Computed values

| Compound | Space group | Theory | Computed lowest direct band-gap energy E_dir [eV] | experiment |
|---|---|---|---|---|
| Sc4InN5 | Immm | HISS | 2.491 | - |
| zinc monoselenide | No. 160 | DSH+SOC | 2.839 | ZnSe (F-43m): band gap = 2.8 eV (0 K) |
| Sc2GaN3 | No. 164 | DFT-LDA | 1.908 | - |
| CsLiZn2P2 | P-3m1 | GW (G0W0@r2SCAN) | 1.999 | - |